Simulation summary

compound, case, method, remark, ΔE_ads for the molecularly adsorbed state (negative = stable) [eV]
"TiN (100), bare", "MoCl5 adsorbed on a full inhibitor layer of acetone (bound by acetone → C3H5O* + ½ H2; 3.4 per nm²), 1.78 nm² cell", r2SCAN+rVV10, not checked against measurements, -2.95